Computed values

tetragonal HfO2 (P42/nmc), coherent with the (001) plane of the polar phase at -1% biaxial strain, in its own most stable orientation
functional: r²SCAN+rVV10
mean Bader charge of Hf: 2.74 e
mean Bader charge of O: -1.37 e

Hf0.5Zr0.5O2 in the centrosymmetric, antipolar orthorhombic Pbca structure, fully relaxed, single Hf16Zr16O64 SQS
functional: r²SCAN+rVV10
mean Bader charge of Hf: 2.73 e
mean Bader charge of Zr: 2.69 e
mean Bader charge of O: -1.36 e